| compound | symmetry | functional | remark | result |
|---|---|---|---|---|
| Ca1 Sb1 Sr1 | I4/mmm, No. 139 | DFT (PBEsol) | without LO-TO splitting | highest optical phonon frequency at Γ 182 cm-1 |
| Al3PAs2 | I-4m2 | DFT (r2SCAN) | - | softest optical mode frequency at q = 0 (negative if unstable) 103.0 cm-1; lattice thermal conductivity at 300 K, averaged over x, y and z 57.82 W/mK; lattice thermal conductivity κ_⊥ (normal to c) at 300 K 64.47 W/mK; κ_l,avg (300 K, no isotope scattering) 57.82 W/mK |
| Al1 O4 V1 | F-43m, No. 216 | PET-OMAD-S (machine-learned potential) | - | bulk modulus K 96 GPa |
| Ac2 Cs2 S3 Se1 | Pm, No. 6 | DFT (PBEsol) | doubtful | directionally averaged hole effective mass (harmonic mean) 0.708 mₑ |